As₂Se₃ (space group C2/m, no. 12) was studied in PET-MAD-S 1.6+D3(BJ) (machine-learned potential), where its formation energy per atom equals -0.13 eV/atom. Experimentally, As2Se3 (phase not stated) has a formation enthalpy of -0.212 eV/atom (298 K).